When the initial uptake of (benzene)(1,3-cyclohexadiene)ruthenium after the inhibitor acetic acid (100 Pa; a layer with a one-molecule gap in each cell wherever it stays) on bare TiN(100) versus amorphous SiO2 with 4.1 OH per nm² (precursor at 10 Pa) is calculated with transition-state theory on r2SCAN+rVV10 (no better than guessing on published processes) (remark: this method missed its lab check on sticking probabilities; first steps on ideal surfaces, not a film's selectivity; one patch of a glass that a learned potential made; the limits are for a further step that takes 1 s or no time; the slab has a lower form; this approach missed its lab check on selectivity; uptake on SiO2 is rough; uptake on TiN(100) is rough), the lower-bound log₁₀ uptake-rate ratio, TiN(100)/SiO2, at 150 °C is 9.0, the lower-bound log₁₀ uptake-rate ratio, TiN(100)/SiO2, at 250 °C is 5.2, the upper estimate of the log10 relative uptake rate, TiN (100) versus SiO2, at 150 °C is 20.8 and the upper estimate of the log10 relative uptake rate, TiN (100) versus SiO2, at 250 °C is 19.6.